Computed values

- Na2Li2NpO5 [Cm], Ag at the Na position (AgNa) (site 1 of 2), 1 in 8: DD-RSH-CAM calculated gap between filled and empty levels 4.897 eV, net spin moment of the cell 4 μB, largest spin moment on one atom 1.510 μB
- ordered Hf0.8Ti0.2C, slab cut parallel to the (100) plane, about 7 Å thick ({310} on the underlying cubic axes): SOGGA work function 3.55 eV
- TiPd5Sb [P4/mmm], Cd substituting for Sb, 1 in 4: LDA (remark: doubtful: it includes the strain energy of another functional's geometry) substitution energy 0.06 eV
- ScNi2Al2 [P4/nmm]: HSE06 calculated band gap 0.00 eV
- Fe2Pd8Al(001) surface [C2/m], 5.8 Å film: r²SCAN net moment 0.81 μB per atom
- ZnNi2Se4 [I41/amd], In substituting for Zn, 1 in 4: PBEsol density of states within about 0.4 eV of the Fermi level 0.598 states/eV per atom
- Ga3AlP2Sb2(11-20) surface [R3m], 8.2 Å film: HSE06 electron affinity 3.82 eV
- Mg5ZnSc3As6 [R3]: PBEsol volume 20.3 Å³ per atom